amorphous SiO₂ film surface with an areal OH density of 4.1/nm², reaction PH3 → PH2* + H* (with the H going to the surface's O, opening one of the surface's Si-O bonds), surface cell area 1.45 nm², p = 10 Pa; transition-state theory on rev-vdW-DF2//r²SCAN+rVV10 (remark: this method missed its lab check on sticking probabilities; one patch of a glass that a learned potential made; the product can fall back, so it assumes a further step that takes 1 s; the slab has a lower form); log10 of the net rate per site in s⁻¹, ignoring competing reactions (150 °C) -21.2; log10 of the net rate per site in s⁻¹, ignoring competing reactions (250 °C) -19.1; log10 of the net rate per site in s⁻¹, ignoring competing reactions (350 °C) -17.8; log10 of the net rate per site in s⁻¹, ignoring competing reactions (450 °C) -16.8
bare Co(0001), reaction HfCp(NMe2)3 → Hf(NMe2)3* + C5H5* (HfCp(NMe2)3 = (cyclopentadienyl)tris(dimethylamido)hafnium), 0.84 nm² cell, gas at 10 Pa; transition-state theory on rev-vdW-DF2//r²SCAN+rVV10 (remark: this method missed its lab check on sticking probabilities; crowded by its periodic images; from a constrained structure, not a true saddle; with estimated vibrations); log10 of the net rate per site in s⁻¹, ignoring competing reactions (150 °C) 4.1; log10 of the net rate per site in s⁻¹, ignoring competing reactions (250 °C) 4.1; log10 of the net rate per site in s⁻¹, ignoring competing reactions (350 °C) 4.0; log10 of the net rate per site in s⁻¹, ignoring competing reactions (450 °C) 2.5
bare Ru(0001) surface, reaction Hf(OtBu)4 → Hf(OtBu)3* + OtBu* (Hf(OtBu)4 = tetrakis(tert-butoxo)hafnium) at a full inhibitor layer of acetic acid (bound by AcOH → C2H3O2* + ½ H2; 7.6 per nm²), surface cell area 1.57 nm², p = 10 Pa; transition-state theory on rev-vdW-DF2//r²SCAN+rVV10 (remark: not checked against measurements; a surface atom is drawn up, over an unknown barrier; from a constrained structure, not a true saddle; the final products' energy is unknown; the inhibitors move aside, over an unknown barrier; with estimated vibrations); log10 of the net rate per site in s⁻¹, ignoring competing reactions (150 °C) -90.1; log10 of the net rate per site in s⁻¹, ignoring competing reactions (250 °C) -73.9; log10 of the net rate per site in s⁻¹, ignoring competing reactions (350 °C) -62.9
Si(100)-(2×1), with one H on each dimer atom, reaction Si-H* + MoO2Br2 → Si-Br* + MoHO2Br, 1.18 nm² cell, gas at 10 Pa; transition-state theory on HSE06-D3(BJ)//r²SCAN+rVV10 (remark: r2SCAN+rVV10 missed its lab check on sticking probabilities; with estimated vibrations); log10 of the net rate per site in s⁻¹, ignoring competing reactions (150 °C) -4.9; log10 of the net rate per site in s⁻¹, ignoring competing reactions (250 °C) -4.2; log10 of the net rate per site in s⁻¹, ignoring competing reactions (350 °C) -3.7; log10 of the net rate per site in s⁻¹, ignoring competing reactions (450 °C) -3.3
bare Mo(110) surface, reaction Mo(CO)6 → Mo(CO)5* + CO* at a full inhibitor layer of CF3COOH (bound by CF3COOH → C2OF3* + O* + ½ H2; 3.9 per nm²), surface cell area 1.54 nm², p = 10 Pa; transition-state theory on optB88-vdW//r²SCAN+rVV10 (remark: not checked against measurements; from a constrained structure, not a true saddle; the product can fall back, so it assumes a further step that takes 1 s; with estimated vibrations); log10 of the net rate per site in s⁻¹, ignoring competing reactions (150 °C) -14.0; log10 of the net rate per site in s⁻¹, ignoring competing reactions (250 °C) -14.3; log10 of the net rate per site in s⁻¹, ignoring competing reactions (350 °C) -14.4
bare TiN(100), reaction [C4H3S]* + Ru(tmm)(CO)3 → [C4H3S]Ru(tmm)(CO)2* + CO (Ru(tmm)(CO)3 = tricarbonyl(trimethylenemethane)ruthenium) at a full inhibitor layer of thiophene (bound by thiophene → C4H3S* + ½ H2; 3.9 per nm²), 1.78 nm² cell, gas at 10 Pa; transition-state theory on rev-vdW-DF2//r²SCAN+rVV10 (remark: not checked against measurements; with estimated vibrations); log10 of the net rate per site in s⁻¹, ignoring competing reactions (150 °C) -17.0; log10 of the net rate per site in s⁻¹, ignoring competing reactions (250 °C) -14.2; log10 of the net rate per site in s⁻¹, ignoring competing reactions (350 °C) -12.3
amorphous HfO₂ film surface with an areal OH density of 6.7/nm², reaction [C4H9S]* + HfCp2Cl2 → Cl* + [C4H9S]Hf(C5H5)2Cl (HfCp2Cl2 = dichlorobis(cyclopentadienyl)hafnium) at a full inhibitor layer of butanethiol (bound by BuSH + OH* → C4H9S* + H2O; 3.3 per nm²), surface cell area 1.19 nm², p = 10 Pa; transition-state theory on rev-vdW-DF2//r²SCAN+rVV10 (remark: not checked against measurements; an unconfirmed saddle; one patch of a glass that a learned potential made; the separated products may be too high; with estimated vibrations); log10 of the net rate per site in s⁻¹, ignoring competing reactions (150 °C) -7.1; log10 of the net rate per site in s⁻¹, ignoring competing reactions (250 °C) -6.2; log10 of the net rate per site in s⁻¹, ignoring competing reactions (350 °C) -5.6
amorphous TiO2 with 4.1 OH per nm², reaction O-[C6H11]* + MoCl5 → O-MoCl4* + [C6H11]Cl at a full inhibitor layer of 3-hexyne (bound by hexyne + H* → C6H11*; 2.7 per nm²), 1.46 nm² cell, gas at 10 Pa; transition-state theory on rev-vdW-DF2//r²SCAN+rVV10 (remark: not checked against measurements; an unconfirmed saddle; one patch of a glass that a learned potential made; the separated products may be too high; with estimated vibrations); log10 of the net rate per site in s⁻¹, ignoring competing reactions (250 °C) -7.7; log10 of the net rate per site in s⁻¹, ignoring competing reactions (400 °C) -6.3; log10 of the net rate per site in s⁻¹, ignoring competing reactions (550 °C) -5.4